r2SCAN+rVV10 run on NiLa₂Sb (#38), constrained to the Sc₂NiSb lattice finished: density of states within about 0.2 eV of the Fermi level = 0.674 states/eV per atom, mean Fermi velocity = 3.939 10⁵ m/s
r2SCAN+rVV10 run on NbIn₃S₄ (#217) finished: mean electron effective mass = 0.66 m_e